the reaction Ta(CH3)3Cl2* + H* → Ta(CH3)2Cl2* + CH4* on Al-terminated Al3Ta(110) precovered with 17.2 H per nm², 1.4 nm² cell by harmonic transition-state theory on optB88-vdW//rev-vdW-DF2 (remark: the same calculation in rev-vdW-DF2 missed its lab check on clean surfaces' barriers; the surface itself rearranges; the layer rearranges into a higher form than its reference, and a lower one may exist; the barrier may be too high, as the path starts above the reactants' lowest state; the search may have missed a lower arrangement of the layer; may include a further rebuilding of the surface; may be too fast, as any rise to the separated fragments isn't counted) → log10 of the site-normalized forward rate constant in s⁻¹ at unit coverages, 200 °C -16.9, log10 of the site-normalized forward rate constant in s⁻¹ at unit coverages, 300 °C -11.6, log10 of the site-normalized forward rate constant in s⁻¹ at unit coverages, 400 °C -7.9
elementary step CHCCHCCHO* + * → CHCCHCCH* + O* on Rh(100) by harmonic transition-state theory on r²SCAN+rVV10//rev-vdW-DF2 (remark: the same calculation in rev-vdW-DF2 missed its lab check on barriers) → log10 of the forward rate constant in s⁻¹ at 200 °C 0.5, log10 of the forward rate constant in s⁻¹ at 300 °C 2.7, log10 of the forward rate constant in s⁻¹ at 400 °C 4.3, log10 of the site-normalized backward rate constant in s⁻¹ at unit coverages, 300 °C 3.2
SiIN(C(CH3)(NCH(CH3)2))(CH(CH3)2)* → SiN(C(CH3)(NCH(CH3)2))(CH(CH3)2)* + I* on the Co/Si-terminated CoSi2(110) surface by harmonic transition-state theory on RPBE//rev-vdW-DF2 (remark: the barrier may be too low, as DFT didn't follow the whole path) → log10 of the forward rate constant in s⁻¹ at 200 °C 9.2, log10 of the forward rate constant in s⁻¹ at 300 °C 9.9, log10 of the forward rate constant in s⁻¹ at 400 °C 10.3, log10 of the site-normalized backward rate constant in s⁻¹ at unit coverages, 300 °C -0.8
reaction Ir(EtCp)(CO)2* → Ir(CO)2* + (EtCp)* on Ir(111) precovered with 7.4 O per nm², surface cell area 1.61 nm² by harmonic transition-state theory on r²SCAN+rVV10//rev-vdW-DF2 (remark: the same calculation in rev-vdW-DF2 missed its lab check on clean surfaces' barriers; may be too fast, as any rise to the separated fragments isn't counted) → log10 of the forward rate constant in s⁻¹ at 200 °C 9.2, log10 of the forward rate constant in s⁻¹ at 300 °C 9.9, log10 of the forward rate constant in s⁻¹ at 400 °C 10.5, log10 of the probability of reaction per impinging gas molecule at 300 °C, provided the layer does not block it 0.0
the reaction SiCl4* → SiCl3* + Cl* on Si-terminated PtSi(011) (axes b < a < c) precovered with 3.8 CH3 per nm², 1.58 nm² cell by harmonic transition-state theory on r²SCAN+rVV10//rev-vdW-DF2 (remark: the same calculation in rev-vdW-DF2 missed its lab check on clean surfaces' barriers; the saddle is mainly another motion than the bond's breaking; may be too fast, as any rise to the separated fragments isn't counted) → log10 of the forward rate constant in s⁻¹ at 200 °C 7.4, log10 of the forward rate constant in s⁻¹ at 300 °C 8.2, log10 of the forward rate constant in s⁻¹ at 400 °C 8.8, log10 of the probability of reaction per impinging gas molecule at 300 °C, provided the layer does not block it -3.7
reaction Hf(HN(CH3)2)(NH2)(Cp)* → Hf(NH2)(Cp)* + HN(CH3)2* on Hf/N-terminated HfN(100) by harmonic transition-state theory on rev-vdW-DF2 (remark: this method missed its lab check on barriers) → log10 of the forward rate constant in s⁻¹ at 200 °C 12.4, log10 of the forward rate constant in s⁻¹ at 300 °C 12.6, log10 of the forward rate constant in s⁻¹ at 400 °C 12.7, log10 of the site-normalized backward rate constant in s⁻¹ at unit coverages, 300 °C 5.3
reaction Zr(CH3CH(CH2)CH3)Br3* → Zr(CH3C(CH2)CH3)Br3* + H* on Al-terminated D023-ZrAl3(110) by harmonic transition-state theory on RPBE//rev-vdW-DF2 (remark: the barrier may be too low, as DFT didn't follow the whole path) → log10 of the forward rate constant in s⁻¹ at 200 °C 8.3, log10 of the forward rate constant in s⁻¹ at 300 °C 9.1, log10 of the forward rate constant in s⁻¹ at 400 °C 9.7, log10 of the site-normalized backward rate constant in s⁻¹ at unit coverages, 300 °C 9.9
splitting of SiFCH3* into CH3* + SiF* on the mixed silicon/titanium-terminated Ti5Si3(0001) surface by harmonic transition-state theory on RPBE//rev-vdW-DF2 (remark: the program warned about an electronic state) → log10 of the forward rate constant in s⁻¹ at 200 °C -1.3, log10 of the forward rate constant in s⁻¹ at 300 °C 1.5, log10 of the forward rate constant in s⁻¹ at 400 °C 3.4, log10 of the site-normalized backward rate constant in s⁻¹ at unit coverages, 300 °C -0.1
SiH3CH3* splitting into CH3* and SiH3* on the (111) facet of C54-TiSi2, Si-terminated, with 8.8 Br per nm² preadsorbed, surface cell area 1.36 nm² by harmonic transition-state theory on rev-vdW-DF2 (remark: this method missed its lab check on clean surfaces' barriers; the surface itself rearranges; an adsorbed state may be short-lived; the layer has a lower arrangement that the search missed; the search may have missed a lower arrangement of the layer; may include a further rebuilding of the surface; the layer is metastable; only an estimate, as no saddle converged) → log10 of the forward rate constant in s⁻¹ at 200 °C -13.2, log10 of the forward rate constant in s⁻¹ at 300 °C -9.3, log10 of the forward rate constant in s⁻¹ at 400 °C -6.5
MoSi2(110) surface step SiF3I(a) → SiF2I(a) + F(a) (tetragonal phase, Mo/Si-terminated) by harmonic transition-state theory on rev-vdW-DF2 (remark: this method missed its lab check on barriers; only an estimate, as no saddle converged) → log10 of the forward rate constant in s⁻¹ at 200 °C 8.1, log10 of the forward rate constant in s⁻¹ at 300 °C 8.9, log10 of the forward rate constant in s⁻¹ at 400 °C 9.5, log10 of the site-normalized backward rate constant in s⁻¹ at unit coverages, 300 °C 0.1, log10 of the reactive sticking coefficient at 300 °C -0.7
the reaction Ta(CH3)2(NH2)Cl2* + H* → Ta(CH3)(NH2)Cl2* + CH4* on N-terminated ε-TaN(10-11) by harmonic transition-state theory on RPBE//rev-vdW-DF2 (remark: a bond is so stretched that an adsorbate may be little more than its pieces; the barrier may be far too high, as the path may not begin at the reactant's lowest pose) → log10 of the site-normalized forward rate constant in s⁻¹ at unit coverages, 200 °C -0.1, log10 of the site-normalized forward rate constant in s⁻¹ at unit coverages, 300 °C 2.3, log10 of the site-normalized forward rate constant in s⁻¹ at unit coverages, 400 °C 4.0
the reaction SiH3N(CH3)2* → N(CH3)2* + SiH3* on Si-terminated Mo3Si(110) precovered with 17.7 Mo per nm², 1.35 nm² cell by harmonic transition-state theory on r²SCAN+rVV10//rev-vdW-DF2 (remark: the same calculation in rev-vdW-DF2 missed its lab check on clean surfaces' barriers; it may split as it lands; may be too fast, as any rise to the separated fragments isn't counted; further bonds break past the saddle) → log10 of the forward rate constant in s⁻¹ at 200 °C 12.3, log10 of the forward rate constant in s⁻¹ at 300 °C 12.5, log10 of the forward rate constant in s⁻¹ at 400 °C 12.7